r²SCAN + SOC run on orthorhombic copper(I) tetrathiophosphate [No. 31], p-type conduction (remark: The undoped crystal's own electrons and holes change the coefficient by 10 μV/K or more up to 10¹⁸ per cm³ at 900 K, and the second set's often at heavier doping and lower temperature too. Those values hang on the gap, and on giving electrons and holes the same relaxation time. r2SCAN usually makes a gap too narrow. HSE06 gives these bands a gap of 2.24 eV) finished: (PF/τ)_max (300 K) = 11 ×10¹⁰ W/(m K² s), (PF/τ)_max (600 K) = 31 ×10¹⁰ W/(m K² s), (PF/τ)_max (900 K) = 48 ×10¹⁰ W/(m K² s)